Calculated properties

formula, space group, system, theory, remark, result
GaInLaCa, No. 216, "(110) facet, 10.7 Å thick film", PBEsol, doubtful, mean density of states in a window of roughly ±0.2 eV centred on E_F 0.712 states/eV per atom
Al2GaIn3N6, No. 5, "(100) facet, 5.0 Å thick film", HSE06, -, calculated lowest direct bandgap 1.756 eV
Bi3ScS6, No. 148, "P replacing S (site 2 of 2), 1-in-24 replacement", PBEsol, -, calculated widest band gap in the vicinity of the Fermi level 1.077 eV; calculated energy of the lowest unoccupied state relative to the highest occupied state 0.134 eV
ZnRh2Ba, No. 160, -, r²SCAN+SOC, -, mean density of states in a window of roughly ±0.2 eV centred on E_F 0.949 states/eV per atom; average band velocity magnitude at E_F 2.019 10⁵ m/s
BiSb3Te6, -, "(010) film, ~8 Å thick, indexed on the ordered crystal's axes, outermost Te replaced by Se", HISS, -, ionization potential 5.38 eV
Pt2B, Pnnm, -, PET-OMat-S (machine-learned potential), -, enthalpy of formation -0.26 eV atom⁻¹
GaFe8NbTa2, No. 156, "neutral Fe vacancy defect (site 3 of 4), 36-atom simulation cell, with respect to the elemental phases", PET-OMat-S (machine-learned potential), -, defect formation energy 1.81 eV
M-carbon (C), -, "neutral vacancy (site 3 of 4), 32-atom simulation cell, with respect to the elemental phases", AM05, doubtful: it includes the strain energy of another functional's geometry, defect formation energy 6.00 eV
RuWNbTa, No. 216, "(110) facet, 4.5 Å thick film", HSE06, doubtful: it includes the strain energy of another functional's geometry, specific surface energy 2.99 J/m²
Ni2PtCo, No. 139, -, PET-OMat-S (machine-learned potential), without LO-TO splitting, ω_max(Γ) 236 cm^-1
SnZrScC, No. 164, "Nb replacing Sc, 1-in-8 replacement", HSE06, "doubtful: the average over energy may be far from the value at the Fermi level itself, and can even change the other way", mean density of states in a window of roughly ±0.4 eV centred on E_F 0.340 states/eV per atom
Bi2SSeI2, No. 6, "sheet, layer count 3", rVV10, -, cleavage energy E_cl 0.30 J/m²
Mo2ZrB4, No. 71, "(010) facet, 8.2 Å thick film", HSE06, -, mean density of states in a window of roughly ±0.2 eV centred on E_F 0.306 states/eV per atom
Ca2IrZn6, P-3m1, -, LDA+SOC, -, mean density of states in a window of roughly ±0.4 eV centred on E_F 0.372 states/eV per atom
In2S5, No. 9, "neutral S vacancy defect (site 3 of 5), supercell of 28 atoms", r2SCAN, -, average outward movement of the atoms coordinating the defect site -1.400 Å; maximum change in position of a host atom 1.420 Å
GaPt2Sc2, -, "(100) film, with a thickness of about 8 Å, orientation given in the ordered crystal's own axes", optB88-vdW, -, calculated E_g 0.00 eV
RuLiF6, No. 149, "neutral Xe interstitial, 24-atom simulation cell, with respect to the elemental phases", MS-B86bl, doubtful: it includes the strain energy of another functional's geometry, defect formation energy 6.34 eV
VNaF4, No. 14, "(001) facet, 11.0 Å thick film", HISS, -, ionization potential 7.62 eV
Ni3MnMg2, No. 194, -, PET-OMat-S (machine-learned potential), -, modulus of rigidity (Hill average) 60.62 GPa; Hill-averaged Young's modulus 147.2 GPa; second-order elastic constant C11 172.0 GPa; second-order elastic constant C12 31.40 GPa; second-order elastic constant C13 39.80 GPa; second-order elastic constant C33 209.8 GPa
GaNi2La2, No. 65, "(100) facet, 3.9 Å thick film", r2SCAN, -, E_vac − E_F 2.54 eV
RaPo, No. 225, -, WC, -, harmonic average of the effective mass of holes over crystal directions 0.270 m₀
Na2AlScTeSe3, C2/m, -, B3PW91, doubtful: it includes the strain energy of another functional's geometry, alloy formation enthalpy from the P2/m parent compounds Na2AlScTe4 and Na2AlScSe4 24.18 meV atom⁻¹
Ni5PtGeSi5, No. 6, "neutral Pt-on-Ni antisite defect (next to 1 Ge and 5 Si), supercell of 24 atoms", PBEsol, -, mean density of states in a window of roughly ±0.4 eV centred on E_F 0.269 states/eV per atom
MoY2Ba3O9, No. 164, -, r2SCAN, -, lattice parameter a 6.036 Å; c-axis lattice parameter 7.364 Å
MoW2Nb, -, "(010) film, ~9 Å thick, indexed on the ordered crystal's axes, outermost Mo replaced by Ta", HSE06, -, mean density of states in a window of roughly ±0.2 eV centred on E_F 0.492 states/eV per atom
MgZr2, C2/m, "(10-11) surface, 8.2 Å film", HSE06, -, mean density of states in a window of roughly ±0.2 eV centred on E_F 0.957 states/eV per atom
VRuRhZn, F-43m, "Ti substituting for V, 1 in 8", r²SCAN+D3(BJ)-ATM, -, ΔE_sub -1.10 eV
WTiMo2Te8, P-6m2, "Sb substituting for Te (site 1 of 4), 1 in 24", BEEF-vdW, -, mean density of states in a window of roughly ±0.4 eV centred on E_F 0.436 states/eV per atom
MgAcReO6, P312, "neutral Re interstitial, 27-atom cell", TM, -, calculated widest band gap in the vicinity of the Fermi level 0.732 eV; calculated energy of the lowest unoccupied state relative to the highest occupied state 0.200 eV
SnCd3Te4, No. 121, "Sb replacing Sn, 1-in-4 replacement", PET-MAD-S 1.6 (machine-learned potential), -, ΔE_sub 0.87 eV
Al2NiPd6, No. 69, "(001) facet, 12.0 Å thick film", PBEsol, -, E_vac − E_F 4.94 eV
CdHgS2, P3m1, "(11-20) surface, 6.2 Å film", HSE06, -, calculated E_g 2.59 eV